interstitial N$_{2}$ in amorphous InGaZnO_x (In:Ga:Zn = 2:1:1) | DFT (r2SCAN) (remark: a learned potential made the glass; not checked against measurements; a lower hop is often missed; one hop doesn't show how mobile it is) | standard deviation across sites next to voids of the minimum single-jump diffusion barrier of N$_{2}$ (q = 0): 1.24 eV